Simulation summary

clean ruthenium (0001) versus OH-terminated amorphous HfO2 (6.7 OH/nm²), initial uptake of tetrakis(dimethylamido)hafnium after the inhibitor C6H6 (100 Pa; a layer with a one-molecule gap in each cell wherever it stays), precursor pressure of 10 Pa by transition-state theory on r²SCAN+rVV10 (no better than guessing on published processes) (remark: this method missed its lab check on sticking probabilities; first steps on ideal surfaces, not a film's selectivity; one patch of a glass that a learned potential made; the limits are for a further step that takes 1 s or no time; this approach missed its lab check on selectivity; uptake on Ru(0001) is rough) -> lower bound on log10 of the ratio of uptake rates, Ru(0001) to HfO2, at 150 °C -5.0, lower bound on log10 of the ratio of uptake rates, Ru(0001) to HfO2, at 250 °C -6.1, upper limit of the log10 uptake-rate ratio Ru(0001)/HfO2 at 150 °C -2.2, upper limit of the log10 uptake-rate ratio Ru(0001)/HfO2 at 250 °C -3.8